Simulation summary

At the GGA-PBEsol level, a sheet of Sn3TeSSe4 (remark: doubtful: it includes the strain energy of another functional's geometry) shows a mixing enthalpy ΔH_mix with respect to Sn3S2Se4 and Sn3Te2Se4 in the same 2D structure of 12.78 meV atom⁻¹.